Simulation summary

crystal, system, method, remark, isotropic Ge-73 hyperfine coupling of the atom with the most spin (charge state 0) [MHz]
"regular Si-Si bond + N, near the SiO2/Si0.5Ge0.5(001) interface (Si0.5Ge0.5 strained to Si)", "located in Si0.5Ge0.5, interface 1 at a distance of 1.6 Å", HSE06, one site in one model; its rebonding leaves an atom further out short of a bond; this method missed its lab check, -170.7